DFT results

Co5Al (space group Cmmm) | DFT (r2SCAN) | anisotropy field μ0H_A (self-consistent r2SCAN) 0.5 T | magnetic hardness parameter κ (self-consistent r2SCAN) 0.41 | upper bound on the magnetic energy product calculated self-consistently with r²SCAN 426 kJ/m³ | μ_0M (r2SCAN) 1.55 T
Cr2ScMnTe6 (space group P-31m) | DFT (r2SCAN) | anisotropy field μ0H_A (self-consistent r2SCAN) -20.0 T | magnetic hardness parameter κ (self-consistent r2SCAN) 0.00 | upper bound on the magnetic energy product calculated self-consistently with r²SCAN 0 kJ/m³ | μ_0M (r2SCAN) 0.44 T
Fe3W2Ge (space group P6_3/mmc) | DFT (r2SCAN) | anisotropy field μ0H_A (self-consistent r2SCAN) -33.9 T | magnetic hardness parameter κ (self-consistent r2SCAN) 0.00 | upper bound on the magnetic energy product calculated self-consistently with r²SCAN 0 kJ/m³ | μ_0M (r2SCAN) 1.13 T
Fe3Ge (space group I4/mmm) | DFT (r2SCAN) | anisotropy field μ0H_A (self-consistent r2SCAN) 1.7 T | magnetic hardness parameter κ (self-consistent r2SCAN) 0.69 | upper bound on the magnetic energy product calculated self-consistently with r²SCAN 670 kJ/m³ | μ_0M (r2SCAN) 1.84 T
IrCo19Y4 (space group Amm2) | DFT (r2SCAN) | anisotropy field μ0H_A (self-consistent r2SCAN) 9.2 T | magnetic hardness parameter κ (self-consistent r2SCAN) 2.05 | upper bound on the magnetic energy product calculated self-consistently with r²SCAN 236 kJ/m³ | μ_0M (r2SCAN) 1.09 T
OsFeY (space group Cmcm) | DFT (r2SCAN) | anisotropy field μ0H_A (self-consistent r2SCAN) 16.8 T | magnetic hardness parameter κ (self-consistent r2SCAN) 3.89 | upper bound on the magnetic energy product calculated self-consistently with r²SCAN 62 kJ/m³ | μ_0M (r2SCAN) 0.56 T